Simulation summary

In2Y2Se5S [Cm, no. 8]
functional: rVV10
hole mass (harmonic mean over directions): 0.416 m_e
shear modulus (Hill average): 15.97 GPa
Young's modulus (Hill average): 41.86 GPa
highest zone-centre vibration of the computed cell: 261.5 cm⁻¹
energy of mixing from YInSe3 and YInS3 in the P3m1 structure: 26.77 meV/atom
Poisson's ratio (Hill average): 0.311

RbPCl6 [C2/m, no. 12]
functional: vdW-DF2
remark: doubtful: it relaxed to a cell whose proportions differ from the given one's by over 8%
hole mass (harmonic mean over directions): 1.323 m_e